First-principles data

According to SCAN+rVV10, the (001) surface of ScZrBi [P4/nmm] (7.9 Å film) has a near-Fermi-level density of states (DOS, window half-width ≈ 0.2 eV) of 0.765 states/eV per atom.
According to HSE12s, Ag(Rh) in TaNbMoRh [F-43m, #216] (1/8 substitution) has a near-Fermi-level density of states (DOS, window half-width ≈ 0.4 eV) of 0.665 states/eV per atom.
At the HSE06 level, Al6C3N2 [R-3m, #166] (remark: doubtful) shows a computed largest eigenvalue gap in the neighborhood of the Fermi level of 0.440 eV.
At the PET-OMAD-S (machine-learned potential) level, W2AlGe3 [Amm2] shows a V/N of 14.9 Å³ per atom.
At the BEEF-vdW level, LaAg2Sn2 [P4/nmm, #129] shows an E_form of -0.37 eV atom⁻¹.
According to HSE06, Zr2CoNiSb2(110) surface [I-42d, #122] (4.3 Å thick) (remark: doubtful: it includes the strain energy of another functional's geometry) has an E_surf of 1.60 J/m².
According to LAK, P(O) in AlNbO4 [F-43m, #216] (1/16 substitution) (remark: doubtful: differences from other cells or methods may come from unequal k-meshes, smearings or other settings) has a highest spin moment of any atom of 0.359 μB.
According to r2SCAN, CuIn [I4/m, #87] has a near-Fermi-level density of states (DOS, window half-width ≈ 0.4 eV) of 0.344 states/eV per atom.